Calculated properties

Task: estimate the r²SCANh, of the electrons alone, at long wavelengths result for AgBi3O6 (P2/m).
Answer: birefringence δ 0.299 and refraction index 2.581

Task: estimate the derived from displacements and Berry phases for the dielectric response (r²SCAN+U) result for rhombohedral LaCr$_3$(BO$_3$)$_4$ (R32).
Answer: mean infrared-active phonon frequency 61 1/cm

Q: What does r²SCAN+rVV10 give for tetragonal BeCdGe$_2$As$_4$ (I$\bar{4}$2m)?
A: The calculated energy gap is 0.00 eV.

Task: estimate the G₀W₀@r²SCAN result for hexagonal InAlO$_3$ (P6$_3$/mmc) (start: r²SCAN).
Answer: smallest direct quasiparticle gap from G0W0 on top of r2SCAN 5.20 eV and smallest vertical gap minus band gap by single-shot GW on r2SCAN orbitals 0.43 eV

Task: estimate the DFT-r2SCAN result for orthorhombic CrAlB (Cmcm).
Answer: ratio of the two largest principal plasma energies (smaller/larger) 0.75, flat-surface solar absorptance 50 %, light transmittance τ$_v$ of a layer of thickness 10 nm under daylight illumination 19.7 %, localized surface plasmon resonance quality factor −ε$_1$/ε$_2$ at 555 nm 0.00, R(555 nm) 50 % and polarised reflectance contrast ΔR at 555 nm 3 points

Task: estimate the DFT-r2SCAN result for orthorhombic Zr$_3$AlN (Cmcm).
Answer: formation enthalpy -1.09 eV per atom

Q: What does DFT-r2SCAN give for monoclinic Mg$_2$ZrO$_4$ (C2/m)?
A: The fraction of the positive contribution to thermal expansion canceled by modes with negative Grüneisen parameters at 300 K (r2SCAN) is 1 %, the fully quasi-harmonic mean linear thermal expansivity at T = 300 K computed with r2SCAN is 7.8 ppm/°C and the r2SCAN mismatch in average coefficient of linear thermal expansion over 300–1000 K against a target of 5 × 10⁻⁶/K is 4.29 ppm/°C.

Task: estimate the DFT-r2SCAN result for the (041) surface of VMn2Ge3 (Cmmm).
Answer: E$_{vac}$ − E$_F$ 4.33 eV